[DFT (PBEsol)] cubic Br6Cs2Np (Fm-3m, No. 225) (remark: not the ground state): Poisson's ratio (Hill average) = 0.272, longitudinal speed of sound in a polycrystal = 1.887 km/s, transverse speed of sound in a polycrystal = 1.056 km/s, elastic Debye temperature = 105.5 K
[PET-OMAD-S (machine-learned potential)] A15 V3Pd (Pm-3n), +2.25% shear strain between [001] and [110]: energy relative to the unstrained cell = 1.541 meV/atom, shear stress = 1.645 GPa
[DFT (r2SCAN)] orthorhombic Ge2PbSi5 (Pmm2, No. 25): energy of formation = 0.16 eV/atom
[WC] trigonal Ba3Fe2O9Sr (P-3m1, No. 164) (remark: doubtful): hole mass (harmonic mean over directions) = 1.944 m_e
[evGW@r2SCAN] triclinic C12H24N2Te2 (P-1, No. 2): theoretical smallest direct gap = 3.696 eV
[MACE-MPA-0 (machine-learned potential)] tetragonal Br2CsH (I4/mcm, No. 140): volume = 36.2 Å³/atom
[hybrid DFT (HSE06)] monoclinic CrHfN4Zr2 (C2, No. 5), at the lattice parameters of HfZr2TiN4: theoretical band gap = 0.00 eV
[PET-OMAD-S (machine-learned potential)] V5Nb3 (P4/mmm): volume = 14.7 Å³/atom
[MACE-MPA-0 (machine-learned potential)] tetragonal Ir2LaZn2 (I4/mmm, No. 139): elastic constant C44 = 15.33 GPa, Poisson's ratio (Hill average) = 0.413
[optB88-vdW] palmierite-type Ba3Nb2O8: mean electron mass = 0.44 m_e
[hybrid DFT (HSE06)] orthorhombic Ni5PtSi6 (Pmm2, No. 25): theoretical band gap = 0.00 eV
[DFT (PBEsol)] Li3Ge (Fm-3m): energy of formation = -0.34 eV/atom
[hybrid DFT (HSE06)] rhombohedral C5Si2Ta2W (R3m, No. 160): theoretical band gap = 0.00 eV
[DD-PBE0] C10H4F2O2S (Pnma), at 3 GPa: theoretical band gap = 5.34 eV
[rSCAN] LT-GePtTi, ε_[110] = +1.5%, uniaxial: hole mass (harmonic mean over directions) = 0.626 m_e, energy relative to the unstrained cell = 2.133 meV/atom, uniaxial stress, positive in tension = 2.799 GPa
[HSE06+D3] trigonal bismuthyl fluoride (BiOF) (P3m1, No. 156) (remark: doubtful: it relaxed to a cell whose proportions differ from the given one's by over 8%): theoretical band gap = 2.85 eV; vs measured: BiOF (P4/nmm): band gap = 3.4 eV
[DFT (r2SCAN)] tetragonal HgLiTe2Tl (I-4m2, No. 119): lowest optical phonon at the zone centre (negative if imaginary) = 10.12 cm⁻¹, mean electronic relative permittivity = 10.71, long-wavelength refractive index (mean over directions) = 3.272
[hybrid DFT (HSE06)] monoclinic C2N2NiSSe (Cm, No. 8), ↑↑↓: theoretical band gap = 2.76 eV
[hybrid DFT (HSE06)] monoclinic CuRuSr2Zn6 (C2/m, No. 12), biaxially strained by +2% in the (001) plane: theoretical band gap = 0.00 eV
[DFT (PBEsol)] trigonal GeSi (P3m1, No. 156): elastic constant C33 = 180.5 GPa, elastic constant C44 = 47.65 GPa, Poisson's ratio (Hill average) = 0.217, Vickers hardness (empirical estimate) = 8.588 GPa, longitudinal speed of sound in a polycrystal = 6.317 km/s, transverse speed of sound in a polycrystal = 3.799 km/s
[hybrid DFT (HSE06)] cubic F3PtTl (Pm-3m, No. 221): energy of formation = -1.13 eV/atom
[rev-vdW-DF2] monoclinic scandium orthotantalate (ScTaO4) (P2_1, No. 4): theoretical band gap = 3.18 eV
[SCAN+rVV10] orthorhombic HfNbSi2TaW (Amm2, No. 38): density of states within about 0.4 eV of the Fermi level = 0.596 states/eV per atom
[DFT (r2SCAN)] Lu2ScNbO7 (Cm), on the lattice of Lu2AlNbO7: hole mass (harmonic mean over directions) = 2.102 m_e